{"formula": "Mg3Sc3Au2", "sg": "P-62m", "xc": "r²SCAN", "formation energy [eV/atom]": -0.5}
{"formula": "Ti3MoSi2", "sg": "Fmm2", "xc": "PET-MAD-S 1.6 (machine-learned potential)", "formation energy [eV/atom]": -0.7}
{"formula": "Mg3Rh2Ir", "sg": "Cmmm", "xc": "HSE06", "remark": "doubtful: it includes the strain energy of another functional's geometry", "formation energy [eV/atom]": -0.5}
{"formula": "Na3Ba2CaP2Bi", "sg": "Amm2", "xc": "r²SCAN", "formation energy [eV/atom]": -0.9}
{"formula": "K3In2I5", "sg": "I4/mmm", "xc": "r²SCAN", "formation energy [eV/atom]": -1.3}
{"formula": "Sr2CuPdAl6", "sg": "Amm2", "xc": "PET-MAD-S 1.6 (machine-learned potential)", "formation energy [eV/atom]": -0.4}
{"formula": "HfZrMoN3", "sg": "P-6m2", "xc": "r²SCAN", "formation energy [eV/atom]": -1.2}
{"formula": "Ga3PAsBi", "sg": "Imm2", "xc": "PET-OMAD-S (machine-learned potential)", "formation energy [eV/atom]": -0.2}
{"formula": "Ca3Mg2Cu2As4", "sg": "P-3m1", "xc": "PET-OMat-S+D3(BJ) (machine-learned potential)", "formation energy [eV/atom]": -0.9}
{"formula": "Ca3Mg2Cu2P4", "sg": "P-3m1", "xc": "r²SCAN", "formation energy [eV/atom]": -1.0}
{"formula": "Ti2LiAl3", "sg": "Cmmm", "xc": "LDA", "formation energy [eV/atom]": -0.3}
{"formula": "BaNi3Ga2", "sg": "P6/mmm", "xc": "HSE06", "formation energy [eV/atom]": -0.3}